At the PET-OMat-S (machine-learned potential) level, In5CdFe (Ama2) shows an E_form of 0.14 eV atom⁻¹.
According to AM05, iron(II) telluride (Cmcm) has an E_form of 0.21 eV atom⁻¹.